First-principles data

Within rVV10, HfZrO4 (Pc) (at 4 GPa) is found to have an electron effective mass m* of 1.41 m0.
NiO (R-3m) (+2% uniaxial strain along [11-20]) was studied in DFT-PBEsol (remark: doubtful), where its electron effective mass m* equals 0.92 m0.
Within PBE+D3(BJ), CuAu-ordered AsGa₂P (P4̄m2) (-3% biaxial strain in the (001) plane) is found to have an electron effective mass m* of 0.35 m0.
Within GFN1-xTB (tight binding), a 2D form of MoS₂ is found to have an electron effective mass m* of 0.53 m0.
SSe₃W₂ (P3m1) (-0.5% uniaxial strain along [1-100]) was studied in vdW-DF-C09 (remark: doubtful), where its electron effective mass m* equals 0.48 m0.
CdSSeZn (P3m1) (on the lattice of MgZnSSe) was studied in DFT-PBE, where its electron effective mass m* equals 0.12 m0.
Within DFT-PBEsol, BiLi₂NbO₆ (R3) is found to have an electron effective mass m* of 0.62 m0.
Within DFT-r2SCAN, N₈Si₅Zr (I4̄) is found to have an electron effective mass m* of 0.43 m0.